Computed values

With DFT-r2SCAN, we obtain for Sn on the Ga site (site 5 of 5) in Ga₅AlN₃As₃ (P3m1) (sublattice concentration 1/15) a lattice constant a of 3.612 Å, a cell parameter along the c axis of 17.94 Å, a mean distance between the dopant and the closest atom of 2.133 Å and a lattice volume change on a per-atom basis of 2.554 %.
Calculations on Mn on the Ir site in Ca₂IrRh₃ (R3̄m) (sublattice concentration 1/4) with r2SCAN+rVV10 (remark: doubtful: it includes the strain energy of another functional's geometry) yield a substitution energy E_sub of -0.2 eV.
Calculations on a (001)-oriented MgZrTiO₅ surface (C2/m) (t_film = 10.2 Å) with rMS-RPBEl yield an E_vac − E_VBM of 5.7 eV.
Calculations on PbAl2ZrO6 (P-3m1) with r2SCAN+rVV10 yield an electron effective mass of 1.55 m₀.
Calculations on the (010) surface plane of triiron boride (Fe₃B) (Pnma) (t_film = 9.8 Å) with DFT-HSE06 yield a near-Fermi-level density of states (DOS, window half-width ≈ 0.2 eV) of 0.279 states/eV per atom, an electron spin polarization in an energy window around EF of -12.82 % and a maximum spin magnetic moment on a single atom of 2.997 μ_B.
With AM05, we obtain for Sn on the In site in ZnInNO (Pmc2₁) (sublattice concentration 1/8) a calculated HOMO-LUMO energy gap ΔEHL of 0.000 eV.
With DFT-r2SCAN, we obtain for a (110)-oriented TiW₈ surface (I4/mmm) (t_film = 13.4 Å) a work function Φ of 4.9 eV.
With HSEsol, we obtain for a neutral S vacancy (3-fold site) in Ni₄AuS₈ (F4̄3m) (periodic cell with 26 atoms) a near-Fermi-level density of states (DOS, window half-width ≈ 0.4 eV) of 0.311 states/eV per atom.
Calculations on Ti₄SiC₂S (P6̄m2) with PBEsol+DMFT yield a long-time d-shell moment in the paramagnet (maximum over sites) of 0.080 μ_B, a max. d-shell μ_inst of 1.561 μ_B and a quasiparticle mass enhancement of 1.103.
Calculations on the (111) surface plane of tricopper silicide (Cu₃Si) (Pm3̄m) (t_film = 10.4 Å) with DFT-PBEsol yield an E_surf of 1.3 J/m^2.
Calculations on the (100) surface of Cs4RuO4 (I4/m) (17.0 Å film) with r2SCAN+D3(BJ) (remark: not the ground state) yield a net spin moment of 0.2 μB per atom.
With DFT-r2SCAN, we obtain for F on the O site (site 2 of 3) in RbSO₂H (C2/m) (sublattice concentration 1/16) a total spin magnetic moment of the cell of 1 μ_B and a maximum spin magnetic moment on a single atom of 0.179 μ_B.